First-principles data

- B at the Σ11 (113)[1-10] symmetric tilt grain boundary of fcc Au, energetically preferred interstitial position, 0.71 nm² of boundary area per solute atom: r2SCAN (remark: this method missed its lab check) segregation energy from interstitial solution in bulk gold (negative when the solute is bound) -0.41 eV